Calculated properties

Task: estimate the hybrid DFT (HSE06) result for neutral antisite gallium on the aluminum sublattice in InGa3Al2P6 (space group C222) (pure-element reservoirs, 24-atom supercell) (remark: doubtful: it includes the strain energy of another functional's geometry).
Answer: energy of formation 0.4 eV